First-principles data

Crystal	Symmetry	Functional	Mean atomic volume [Å³/atom]
rhombohedral FeSi4V3	R3	MACE-MPA-0 (machine-learned potential)	13